Calculations on CdLa2O6V (space group R-3) with MS-PBEl yield a net magnetization of 0.1 μ_B/atom.